Task: estimate the DFT (PBE) result for zinc germanium dinitride(11-20) (space group R3m, rhombohedral) (film 8.1 angstroms in thickness).
Answer: CBM depth below vacuum 5.06 eV

Q: What does DFT-LDA give for the (010) surface of In3P2As (space group Imm2) (12.6 Å film)?
A: The CBM depth below vacuum is 4.53 eV.

Q: What does r2SCAN+D3(BJ) give for a 2D form of kawazulite (Bi2SeTe2) (layer count 1)?
A: The CBM depth below vacuum is 4.46 eV.

Experimentally, In2O3 (Ia-3) has an electron affinity of 4.3 eV.
Task: estimate the HSE06@PBE result for the (0001) surface of corundum-type In2O3 (space group R-3c) (4.9 Å film).
Answer: CBM depth below vacuum 4.26 eV

Q: What does hybrid DFT (HSE06) give for ordered Hg0.5Zn0.5Te(11-20) (space group R3m, rhombohedral) (film 6.7 angstroms in thickness)?
A: The CBM depth below vacuum is 3.68 eV.

Q: What does DFT (PBE) give for a 2D form of BiSb3Se2Te4?
A: The CBM depth below vacuum is 4.31 eV.

Task: estimate the DFT (PBEsol) result for the (11-20) surface of PbSi2Ge3 (space group P3m1) (8.3 Å film).
Answer: CBM depth below vacuum 4.61 eV

Q: What does DFT-LDA give for a 2D form of 3R-zirconium(II) chloride (2-layer stack)?
A: The CBM depth below vacuum is 3.30 eV.

Task: estimate the DFT (PBE) result for ordered PbSe0.2Te0.8(11-20) (space group R-3m, rhombohedral) (film 4.5 angstroms in thickness).
Answer: CBM depth below vacuum 3.36 eV

Task: estimate the DFT-LDA result for antifluorite dilithium telluride(111) (film 11.2 angstroms in thickness).
Answer: CBM depth below vacuum 1.76 eV

Task: estimate the DFT (PBE) result for a 2D form of SnHfO3 (tin hafnium oxide) (space group R-3, rhombohedral) (2-layer stack).
Answer: CBM depth below vacuum 2.32 eV

Q: What does DFT (PBE) give for scandium orthoaluminate(11-20) (space group R3c, rhombohedral) (film 7.5 angstroms in thickness)?
A: The CBM depth below vacuum is 2.61 eV.

Q: What does hybrid DFT (HSE06) give for magnesium silicon diphosphide(010) (space group Pna21, orthorhombic) (film 12.1 angstroms in thickness)?
A: The CBM depth below vacuum is 3.71 eV.

Q: What does DFT-LDA give for a 2D form of TaNbMo2O11 (tantalum niobium molybdenum oxide) (space group R3m, rhombohedral) (layer count 1) (remark: doubtful)?
A: The CBM depth below vacuum is 6.38 eV.

Task: estimate the HSE06@PBE result for HfSiC2(11-20) (space group R3m, rhombohedral) (film 8.2 angstroms in thickness).
Answer: CBM depth below vacuum 2.71 eV

Q: What does PBE+D3(BJ) give for ordered Sn0.25Si0.25Ge0.5(11-20) (space group R3m, rhombohedral) (slab thickness 8.2 Å, H-passivated)?
A: The CBM depth below vacuum is 3.31 eV.

Q: What does HSE06@PBE give for a 2D form of TlGaSSe (remark: doubtful)?
A: The CBM depth below vacuum is 4.66 eV.

Task: estimate the DFT (r2SCAN) result for the (10-10) surface of LuF3 (space group P-3m1) (16.5 Å film).
Answer: CBM depth below vacuum 1.61 eV

Task: estimate the DFT-LDA result for the (010) surface of MgZnO2 (space group Cm) (6.6 Å film).
Answer: CBM depth below vacuum 4.09 eV

Experimentally, TiO2 (rutile, P42/mnm) has an electron affinity of 3.9 eV (approximate).
Q: What does WC give for the (100) surface of rutile TiO2 (space group P42/mnm) (7.0 Å film)?
A: The CBM depth below vacuum is 5.58 eV.

Q: What does DFT (PBEsol) give for a (110)-oriented surface of ScCoTe (scandium cobalt telluride) (space group F-43m, cubic) (film 4.2 angstroms in thickness)?
A: The CBM depth below vacuum is 3.31 eV.

Q: What does DFT (PBE) give for a film with its surfaces parallel to the (110) planes of YScInN3 (yttrium scandium indium nitride) (~10 Å thick, outermost Y replaced by Ga)?
A: The CBM depth below vacuum is 4.12 eV.

Q: What does DFT (PBEsol) give for Zn6As3BrCl2(10-10) (space group P31m, trigonal) (film 6.2 angstroms in thickness)?
A: The CBM depth below vacuum is 3.95 eV.

Q: What does PBEsol+D3 give for BeCd4Se2Te3(010) (space group Cm, monoclinic) (film 8.7 angstroms in thickness)?
A: The CBM depth below vacuum is 3.93 eV.